DFT results

Formula  Symmetry  Case  Functional  Remark  Energy of substitution [eV]
Y5Ge3  #69  In at the Ge position (9-fold site), 1 in 12  BEEF-vdW  doubtful: it includes the strain energy of another functional's geometry  1.31